Computed values

[DFT-PBEsol] monoclinic CoAuTe4 (P2_1/c): mean atomic volume = 23.0 A^3/atom